Simulation summary

B2GP-PLYP-D3(BJ)//ωB97X-D3(BJ) gives the gas-phase dissociative electron attachment e⁻ + Si(NH2)2 → Si(NH2)⁻ + NH2 (remark: not checked against measurements; a ground state's spin is unsure) a thermochemical threshold energy at 0 K of 4.27 eV. B2GP-PLYP-D3(BJ)//ωB97X-D3(BJ) predicts that the gas-phase dipolar dissociation e⁻ + ZnCl2(NH3) → ZnCl2⁻ + NH3⁺ + e⁻ (remark: not checked against measurements) has a thermochemical threshold energy at 0 K of 9.82 eV. CCSD(T)//ωB97X-D3(BJ) gives the gas-phase dissociative ionization e⁻ + GeH3(OiPr) → GeH2(OiPr)⁺ + H + 2 e⁻ (remark: not checked against measurements) a thermochemical threshold energy at 0 K of 10.58 eV. ωB97M-V//ωB97X-D3(BJ) gives the NH2⁺ + GeF2(NH2) + 2e⁻ fragmentation channel of gas-phase GeF2(NH2)2 under electron impact (remark: not checked against measurements) a thermochemical threshold energy at 0 K of 14.90 eV. ωB97M-V//ωB97X-D3(BJ) predicts that the gas-phase dissociative ionization e⁻ + BMeI → BMe + I⁺ + 2 e⁻ (remark: not checked against measurements) has a thermochemical threshold energy at 0 K of 12.59 eV. PBE0-D3(BJ)//ωB97X-D3(BJ) gives the gas-phase dissociative ionization e⁻ + WCp(CO)2(NO) → W(CO)2(NO) + Cp⁺ + 2 e⁻ (remark: not checked against measurements) a thermochemical threshold energy at 0 K of 13.86 eV. ωB97M-V//ωB97X-D3(BJ) predicts that the gas-phase dissociative ionization e⁻ + EtSH → CH2SH + CH3⁺ + 2 e⁻ (parent molecule: ethanethiol) (remark: not checked against measurements) has a thermochemical threshold energy at 0 K of 13.28 eV. r2SCAN-D4//ωB97X-D3(BJ) predicts that the reaction CH2=NH(g) + e⁻ → HCNH(g) + H⁺(g) + 2e⁻ (parent molecule: methanimine) has a thermochemical threshold energy at 0 K of 17.47 eV.